DFT results

At the DFT-PBEsol level, GaScO$_{3}$ (space group R3m) (remark: without LO-TO splitting) shows a highest Γ-point phonon frequency of 720 cm-1. According to PET-OMat-S (machine-learned potential), ZrN (space group P6$_{3}$/mmc) (remark: without LO-TO splitting) has a highest Γ-point phonon frequency of 617 cm-1.